Calculated properties

compound & symmetry & system & functional & remark & result \\
\hline
Ge–Si bond oxidation in GeH(SiH$_3$)$_2$-SiH$_3$ (SiGe cluster model) by aqueous H$_2$SO$_5$ & - & concerted oxidation pathway, 3 extra explicit waters, 1 mol L⁻¹ pre-associated etchant & ωB97M-V/SMD//B3LYP-D4 & this method missed its lab check; probably too high, as this functional overestimates saddles with a long O-O bond; ωB97M-V's barriers for Ge and SiGe are far above those from measured etch rates & gas-phase electronic energy term in the Gibbs free energy barrier ΔG‡ at 25 °C 73.2 kJ mol⁻¹; implicit solvation term in ΔG‡ (25 °C) 15.6 kJ mol⁻¹; ZPE contribution to ΔG‡ at 25 °C -3.2 kJ mol⁻¹; thermal correction to ΔH‡ at 25 °C (ZPE not included) 2.2 kJ mol⁻¹; −TΔS‡ at 25 °C 46.6 kJ mol⁻¹ \\
W$_{48}$Si$_{12}$C$_{40}$ in amorphous form & - & quenched from the melt, no thermal motion & r2SCAN + Kubo-Greenwood on PBEsol geometries & this method missed its lab check on glasses; some light atoms bonded to each other; a learned potential made the glass & electrical resistivity in the T → 0 limit 183 μΩ cm \\
O/H:Ge(100)-(2×1) (one H on every dimer atom, 12.5 O nm⁻²) & - & reaction H2O(g) → O(surface) + H2(g), cell area 1.28 nm² & RPA@PBEsol//r2SCAN+rVV10 & r2SCAN+rVV10 missed its lab check on metals; a rebuilt layer, which a real surface needn't reach & coverage-averaged reaction energy, 0 → this coverage -0.23 eV \\
wurtzite GaN & P63mc & Ge on Ga's site next to Mn on Ga's site, charge +1, spin 2, about C1 symmetry, nucleus: Ga with 4 N at 1.93 to 1.97 Å, 3.18 Å from the atom with the most spin & DD-PBE0 on HSE06 geometries & - & ⁶⁹Ga nuclear quadrupole coupling eQV_zz/h 7.65 MHz; atomic spin population (Voronoi partitioning) 0.010 electrons \\
single Ta atom adsorbed at a close-packed step of Cu(100) & - & - & transition-state theory on RPBE with r2SCAN+rVV10's prefactor & the same calculation in r2SCAN+rVV10 missed its lab check on barriers; the adatom is metastable, as it's lower once it enters or rearranges the surface; functionals disagree on its spin; the prefactor is assumed, and may be tenfold off & push-out rate per path for descending the step at 25 °C 7.7e+08 s⁻¹; push-out rate per path for descending the step at 100 °C 3.8e+09 s⁻¹; push-out rate per path for descending the step at 250 °C 2.3e+10 s⁻¹; push-out rate per path for descending the step at 400 °C 6.4e+10 s⁻¹ \\
AlSb (aluminium antimonide) & No. 216 & Al-site Au in the core of the 30° Al-core Shockley partial, Burgers vector 1/6⟨112⟩, line along ⟨110⟩, glide plane (111), core structure: glide set, with its core atoms paired along the line, one defect per 17.5 Å of line & r2SCAN & - & nearest-neighbour distance of Au in the bulk, charge state -2 2.67 Å; Löwdin atomic charge on Au in the bulk (q = -2) 0.51 e \\
CCCHCHCC(ads) → CHCHCC(ads) + C2(ads) on mixed-terminated (Si/Ti) Ti$_5$Si$_3$(0001) & - & - & r2SCAN+rVV10//rev-vdW-DF2 & not checked against measurements; run without spin, with rev-vdW-DF2's change with spin added; the program warned about an electronic state; an adsorbed atom has sunk below the surface & ΔE$_r$ (each adsorbed species calculated separately) -2.09 eV \\
quartz (silicon dioxide) & No. 154 & Pb on the Si site, charge -1, spin 1/2, about C1 symmetry, nucleus: O with 1 Si at 1.58 Å and 1 Pb at 2.13 Å, 2.13 Å from the atom with the most spin & PBEsol on HSE06 geometries & - & isotropic part of the ¹⁷O hyperfine tensor -101 MHz; anisotropic ¹⁷O hyperfine coupling constant b (A∥ = a + 2b) -29.0 MHz; atomic spin population (Voronoi partitioning) 0.186 electrons \\